PBEsol+D3(BJ) gives a neutral Na-site vacancy in Cs2F6NaTl (space group Fm-3m) (40-atom cell) a calculated widest DOS gap near the Fermi level EF of 3.708 eV and a calculated energy gap between occupied and unoccupied states of 0.000 eV. r2SCAN+rVV10 predicts that a neutral Pb antisite on the Tl site in HfPbSe4Tl2 (space group C2/c) (32-atom cell) (remark: doubtful: the moment doesn't fit the electron count, so bands are partly filled on this k-mesh) has a calculated widest DOS gap near the Fermi level EF of 0.527 eV and a calculated energy gap between occupied and unoccupied states of 0.000 eV.